Computed values

compound & space group & observed & method & remark & result \\
\hline
OsSeS & Pmn21, no. 31 & - & HSE06 & - & theoretical direct band gap 1.12 eV \\
Ni2Zn2Al & I4/mmm, no. 139 & - & r²SCAN & - & magnetic moment per atom 0.00 Bohr magnetons per atom \\
ScRuB2 & Pnma, no. 62 & - & r²SCAN, from the Fermi surface & - & ⟨ħω_p⟩ 1.97 eV \\
Zn2H4C(CO3)2 & Cm, no. 8 & - & r²SCAN & - & ρ_calc 2.84 g/cc; cohesive energy (E_coh) 4.53 eV/atom \\
Na3POS3 & Cmc21 & - & r²SCAN & - & heat of formation -1.41 eV/atom \\
BaBi2 & Fd-3m, no. 227 & - & r²SCAN, from the optical spectrum & - & plasma frequency of the Drude term 5.99 eV \\
LiSrN & P4/nmm, no. 129 & - & r²SCAN+rVV10 & - & volume per atom 13.8 A^3/atom \\
LiMgPtGe & F-43m, no. 216 & - & r²SCAN & - & energy width ΔE of the transparent range above the lowest plasmon resonance 0.00 eV; hyperbolic window width ΔE 0.00 eV; chroma 41; CIE L* 53; a* 37; CIELAB yellow-blue coordinate b* -17 \\
NaSnP & P63mc, no. 186 & - & rev-vdW-DF2 & - & volume per atom 25.6 A^3/atom \\
Sb2O3 & Iba2, no. 45 & - & r²SCAN+rVV10 & - & magnetic moment per atom 0.00 Bohr magnetons per atom \\
La2W3O12 & C2/c, no. 15 & - & r²SCAN, of the electrons alone, at long wavelengths & - & index of refraction 1.932; Δn 0.048 \\
Li2CaTa2O7 & I4/mmm, no. 139 & - & r²SCAN & or more & electron effective mass in the heaviest direction 50 m₀ \\
Ba4PtSe3 & Pm-3m, no. 221 & - & r²SCAN+rVV10 & - & heat of formation -1.96 eV/atom \\
ZrCl4 & Fdd2, no. 43 & ZrCl4 (P2/c): formation enthalpy = -980.5 kJ/mol, or -2.032 eV/atom (single crystal, 298 K) & r²SCAN+D4 & - & heat of formation -2.13 eV/atom \\
V2Ga5 & P4/mbm, no. 127 & - & r²SCAN+rVV10 & - & maximum magnetic moment on an individual atom 1.69 μB; μ_0M 0.00 T; absolute value of the spin polarization at E_F 0.0 %; energy gain of the FM state over the most stable alternative spin configuration -113 meV per magnetic atom \\
LiMoO3 & Imm2, no. 44 & - & r²SCAN & - & ρ_calc 4.83 g/cc; cohesive energy (E_coh) 5.33 eV/atom; total DOS at the Fermi energy 0.247 per eV per atom \\